Within DFT (r2SCAN), tetragonal Pt5Sc4Ca [#123] is found to have a Drude plasma energy ħΩ_p of 5.54 eV, a Fermi-surface rms average of v_F of 6.70 ×10⁵ m/s, a λ × ρ_0 of 11.4 ×10⁻¹⁶ Ω m², a minimum plasma frequency of 3.93 eV, a highest plasma frequency ω_p in any direction of 6.19 eV and a best-axis ρλ of 9.39 ×10⁻¹⁶ Ω m².
Ca8RhIn2 [C2/m] was studied in DFT (r2SCAN), where its Drude plasma energy ħΩ_p equals 1.98 eV, its Fermi-surface rms average of v_F equals 2.37 ×10⁵ m/s, its λ × ρ_0 equals 32.3 ×10⁻¹⁶ Ω m², its minimum plasma frequency equals 1.71 eV, its highest plasma frequency ω_p in any direction equals 2.14 eV and its best-axis ρλ equals 28.8 ×10⁻¹⁶ Ω m².
monoclinic VFeNaSe3 [#11] was studied in DFT (r2SCAN), where its Drude plasma energy ħΩ_p equals 1.19 eV, its Fermi-surface rms average of v_F equals 2.76 ×10⁵ m/s, its λ × ρ_0 equals 107 ×10⁻¹⁶ Ω m², its minimum plasma frequency equals 0.26 eV, its highest plasma frequency ω_p in any direction equals 1.99 eV and its best-axis ρλ equals 40.7 ×10⁻¹⁶ Ω m².
orthorhombic Zn4Pd4La3 [#71] was studied in DFT (r2SCAN), where its Drude plasma energy ħΩ_p equals 3.62 eV, its Fermi-surface rms average of v_F equals 4.61 ×10⁵ m/s, its λ × ρ_0 equals 18.1 ×10⁻¹⁶ Ω m², its minimum plasma frequency equals 2.91 eV, its highest plasma frequency ω_p in any direction equals 4.37 eV and its best-axis ρλ equals 12.9 ×10⁻¹⁶ Ω m².
tetragonal Au3CuTi4 [#99] was studied in DFT (r2SCAN), where its Drude plasma energy ħΩ_p equals 3.44 eV, its Fermi-surface rms average of v_F equals 3.80 ×10⁵ m/s, its λ × ρ_0 equals 17.1 ×10⁻¹⁶ Ω m², its minimum plasma frequency equals 2.72 eV, its highest plasma frequency ω_p in any direction equals 3.75 eV and its best-axis ρλ equals 14.5 ×10⁻¹⁶ Ω m².
Within DFT (r2SCAN), hexagonal Ni6Y2La [#191] is found to have a Drude plasma energy ħΩ_p of 2.95 eV, a Fermi-surface rms average of v_F of 4.07 ×10⁵ m/s, a λ × ρ_0 of 26.1 ×10⁻¹⁶ Ω m², a minimum plasma frequency of 2.88 eV, a highest plasma frequency ω_p in any direction of 2.98 eV and a best-axis ρλ of 23.6 ×10⁻¹⁶ Ω m².
HfPt2Zn2 [Fddd] was studied in DFT (r2SCAN), where its Drude plasma energy ħΩ_p equals 2.33 eV, its Fermi-surface rms average of v_F equals 4.64 ×10⁵ m/s, its λ × ρ_0 equals 44.2 ×10⁻¹⁶ Ω m², its minimum plasma frequency equals 1.96 eV, its highest plasma frequency ω_p in any direction equals 2.57 eV and its best-axis ρλ equals 37.3 ×10⁻¹⁶ Ω m².
tetragonal Al2ZnCu9 [#123] was studied in DFT (r2SCAN), where its Drude plasma energy ħΩ_p equals 8.17 eV, its Fermi-surface rms average of v_F equals 10.3 ×10⁵ m/s, its λ × ρ_0 equals 7.82 ×10⁻¹⁶ Ω m², its minimum plasma frequency equals 7.86 eV, its highest plasma frequency ω_p in any direction equals 8.32 eV and its best-axis ρλ equals 7.48 ×10⁻¹⁶ Ω m².
hexagonal AlGaZr [#187] was studied in DFT (r2SCAN), where its Drude plasma energy ħΩ_p equals 3.22 eV, its Fermi-surface rms average of v_F equals 5.75 ×10⁵ m/s, its λ × ρ_0 equals 27.9 ×10⁻¹⁶ Ω m², its minimum plasma frequency equals 2.94 eV, its highest plasma frequency ω_p in any direction equals 3.71 eV and its best-axis ρλ equals 21.8 ×10⁻¹⁶ Ω m².
trigonal nickel diselenide [#164] was studied in r2SCAN+rVV10, where its Drude plasma energy ħΩ_p equals 4.41 eV, its Fermi-surface rms average of v_F equals 5.66 ×10⁵ m/s, its λ × ρ_0 equals 15.0 ×10⁻¹⁶ Ω m², its minimum plasma frequency equals 4.32 eV, its highest plasma frequency ω_p in any direction equals 4.46 eV and its best-axis ρλ equals 15.0 ×10⁻¹⁶ Ω m².
orthorhombic Rh3Y3Si2 [#62] was studied in DFT (r2SCAN), where its Drude plasma energy ħΩ_p equals 1.72 eV, its Fermi-surface rms average of v_F equals 2.07 ×10⁵ m/s, its λ × ρ_0 equals 37.0 ×10⁻¹⁶ Ω m², its minimum plasma frequency equals 1.35 eV, its highest plasma frequency ω_p in any direction equals 2.09 eV and its best-axis ρλ equals 26.9 ×10⁻¹⁶ Ω m².
Within DFT (r2SCAN), orthorhombic Nb3C2 [#70] is found to have a Drude plasma energy ħΩ_p of 2.72 eV, a Fermi-surface rms average of v_F of 2.54 ×10⁵ m/s, a λ × ρ_0 of 18.6 ×10⁻¹⁶ Ω m², a minimum plasma frequency of 2.17 eV, a highest plasma frequency ω_p in any direction of 3.20 eV and a best-axis ρλ of 13.7 ×10⁻¹⁶ Ω m².
tetragonal W2Nb5 [#139] was studied in DFT (r2SCAN), where its Drude plasma energy ħΩ_p equals 7.28 eV, its Fermi-surface rms average of v_F equals 6.03 ×10⁵ m/s, its λ × ρ_0 equals 6.15 ×10⁻¹⁶ Ω m², its minimum plasma frequency equals 6.14 eV, its highest plasma frequency ω_p in any direction equals 7.79 eV and its best-axis ρλ equals 5.33 ×10⁻¹⁶ Ω m².
tetragonal Pt2MoMg [#123] was studied in DFT (r2SCAN), where its Drude plasma energy ħΩ_p equals 5.85 eV, its Fermi-surface rms average of v_F equals 6.31 ×10⁵ m/s, its λ × ρ_0 equals 10.2 ×10⁻¹⁶ Ω m², its minimum plasma frequency equals 4.93 eV, its highest plasma frequency ω_p in any direction equals 6.27 eV and its best-axis ρλ equals 9.35 ×10⁻¹⁶ Ω m².
Within DFT (r2SCAN), orthorhombic InAu6Ag5 [#71] is found to have a Drude plasma energy ħΩ_p of 7.86 eV, a Fermi-surface rms average of v_F of 12.4 ×10⁵ m/s, a λ × ρ_0 of 10.1 ×10⁻¹⁶ Ω m², a minimum plasma frequency of 7.62 eV, a highest plasma frequency ω_p in any direction of 8.03 eV and a best-axis ρλ of 9.75 ×10⁻¹⁶ Ω m².
Within DFT (r2SCAN), orthorhombic Sn4PdRhCa2 [#38] is found to have a Drude plasma energy ħΩ_p of 4.52 eV, a Fermi-surface rms average of v_F of 6.94 ×10⁵ m/s, a λ × ρ_0 of 17.3 ×10⁻¹⁶ Ω m², a minimum plasma frequency of 4.06 eV, a highest plasma frequency ω_p in any direction of 4.89 eV and a best-axis ρλ of 14.4 ×10⁻¹⁶ Ω m².
Zr3Fe8Ge [R3m] was studied in DFT (r2SCAN), where its Drude plasma energy ħΩ_p equals 1.97 eV, its Fermi-surface rms average of v_F equals 2.52 ×10⁵ m/s, its λ × ρ_0 equals 34.2 ×10⁻¹⁶ Ω m², its minimum plasma frequency equals 1.92 eV, its highest plasma frequency ω_p in any direction equals 2.07 eV and its best-axis ρλ equals 31.8 ×10⁻¹⁶ Ω m².
orthorhombic SnCu5Pt6 [#71] was studied in DFT (r2SCAN), where its Drude plasma energy ħΩ_p equals 5.78 eV, its Fermi-surface rms average of v_F equals 7.00 ×10⁵ m/s, its λ × ρ_0 equals 10.9 ×10⁻¹⁶ Ω m², its minimum plasma frequency equals 5.23 eV, its highest plasma frequency ω_p in any direction equals 6.35 eV and its best-axis ρλ equals 9.40 ×10⁻¹⁶ Ω m².
monoclinic Sc5SeS5 [#12] was studied in DFT (r2SCAN), where its Drude plasma energy ħΩ_p equals 3.89 eV, its Fermi-surface rms average of v_F equals 5.52 ×10⁵ m/s, its λ × ρ_0 equals 18.8 ×10⁻¹⁶ Ω m², its minimum plasma frequency equals 3.07 eV, its highest plasma frequency ω_p in any direction equals 4.48 eV and its best-axis ρλ equals 15.4 ×10⁻¹⁶ Ω m².
orthorhombic Au6Cu5Ni [#71] was studied in DFT (r2SCAN), where its Drude plasma energy ħΩ_p equals 6.82 eV, its Fermi-surface rms average of v_F equals 8.66 ×10⁵ m/s, its λ × ρ_0 equals 9.62 ×10⁻¹⁶ Ω m², its minimum plasma frequency equals 6.60 eV, its highest plasma frequency ω_p in any direction equals 7.02 eV and its best-axis ρλ equals 9.11 ×10⁻¹⁶ Ω m².
Within DFT (r2SCAN), ScAuSi [P63mc] is found to have a Drude plasma energy ħΩ_p of 1.21 eV, a Fermi-surface rms average of v_F of 2.49 ×10⁵ m/s, a λ × ρ_0 of 145 ×10⁻¹⁶ Ω m², a minimum plasma frequency of 0.84 eV, a highest plasma frequency ω_p in any direction of 1.35 eV and a best-axis ρλ of 139 ×10⁻¹⁶ Ω m².
orthorhombic Al2Fe [#62] was studied in DFT (r2SCAN), where its Drude plasma energy ħΩ_p equals 1.83 eV, its Fermi-surface rms average of v_F equals 2.02 ×10⁵ m/s, its λ × ρ_0 equals 33.0 ×10⁻¹⁶ Ω m², its minimum plasma frequency equals 1.79 eV, its highest plasma frequency ω_p in any direction equals 1.86 eV and its best-axis ρλ equals 32.3 ×10⁻¹⁶ Ω m².
VCrC [Fdd2] was studied in DFT (r2SCAN), where its Drude plasma energy ħΩ_p equals 2.64 eV, its Fermi-surface rms average of v_F equals 2.23 ×10⁵ m/s, its λ × ρ_0 equals 16.7 ×10⁻¹⁶ Ω m², its minimum plasma frequency equals 2.48 eV, its highest plasma frequency ω_p in any direction equals 2.76 eV and its best-axis ρλ equals 16.1 ×10⁻¹⁶ Ω m².
tetragonal Ga4Zn3PdLa2 [#115] was studied in DFT (r2SCAN), where its Drude plasma energy ħΩ_p equals 4.66 eV, its Fermi-surface rms average of v_F equals 6.45 ×10⁵ m/s, its λ × ρ_0 equals 15.6 ×10⁻¹⁶ Ω m², its minimum plasma frequency equals 4.21 eV, its highest plasma frequency ω_p in any direction equals 4.87 eV and its best-axis ρλ equals 14.1 ×10⁻¹⁶ Ω m².
Within DFT (r2SCAN), tetragonal AgNi2Mg3 [#123] is found to have a Drude plasma energy ħΩ_p of 5.85 eV, a Fermi-surface rms average of v_F of 7.89 ×10⁵ m/s, a λ × ρ_0 of 12.1 ×10⁻¹⁶ Ω m², a minimum plasma frequency of 5.64 eV, a highest plasma frequency ω_p in any direction of 6.23 eV and a best-axis ρλ of 11.7 ×10⁻¹⁶ Ω m².
Within DFT (r2SCAN), hexagonal In2RhLa6 [#189] is found to have a Drude plasma energy ħΩ_p of 1.65 eV, a Fermi-surface rms average of v_F of 1.75 ×10⁵ m/s, a λ × ρ_0 of 34.3 ×10⁻¹⁶ Ω m², a minimum plasma frequency of 1.17 eV, a highest plasma frequency ω_p in any direction of 2.34 eV and a best-axis ρλ of 18.1 ×10⁻¹⁶ Ω m².
cubic Zn3Ta [#221] was studied in DFT (r2SCAN), where its Drude plasma energy ħΩ_p equals 4.87 eV, its Fermi-surface rms average of v_F equals 6.81 ×10⁵ m/s and its λ × ρ_0 equals 15.0 ×10⁻¹⁶ Ω m².
tetragonal FeSc2Y [#123] was studied in DFT (r2SCAN), where its Drude plasma energy ħΩ_p equals 3.71 eV, its Fermi-surface rms average of v_F equals 3.13 ×10⁵ m/s, its λ × ρ_0 equals 12.2 ×10⁻¹⁶ Ω m², its minimum plasma frequency equals 2.99 eV, its highest plasma frequency ω_p in any direction equals 4.02 eV and its best-axis ρλ equals 10.1 ×10⁻¹⁶ Ω m².
tetragonal InZn3Au4La2 [#115] was studied in DFT (r2SCAN), where its Drude plasma energy ħΩ_p equals 4.32 eV, its Fermi-surface rms average of v_F equals 4.69 ×10⁵ m/s, its λ × ρ_0 equals 13.3 ×10⁻¹⁶ Ω m², its minimum plasma frequency equals 3.30 eV, its highest plasma frequency ω_p in any direction equals 4.75 eV and its best-axis ρλ equals 10.7 ×10⁻¹⁶ Ω m².
cubic AuPtCa2 [#225] was studied in DFT (r2SCAN), where its Drude plasma energy ħΩ_p equals 5.85 eV, its Fermi-surface rms average of v_F equals 7.29 ×10⁵ m/s and its λ × ρ_0 equals 11.8 ×10⁻¹⁶ Ω m².
Within DFT (r2SCAN), rhombohedral Co6Fe [#148] is found to have a Drude plasma energy ħΩ_p of 7.51 eV, a Fermi-surface rms average of v_F of 5.32 ×10⁵ m/s, a λ × ρ_0 of 6.08 ×10⁻¹⁶ Ω m², a minimum plasma frequency of 7.28 eV, a highest plasma frequency ω_p in any direction of 7.95 eV and a best-axis ρλ of 5.19 ×10⁻¹⁶ Ω m².
Within r2SCAN+rVV10, trigonal Tc2EuO8 [#164] is found to have a Drude plasma energy ħΩ_p of 0.51 eV, a Fermi-surface rms average of v_F of 0.96 ×10⁵ m/s, a λ × ρ_0 of 270 ×10⁻¹⁶ Ω m², a minimum plasma frequency of 0.40 eV, a highest plasma frequency ω_p in any direction of 0.56 eV and a best-axis ρλ of 232 ×10⁻¹⁶ Ω m².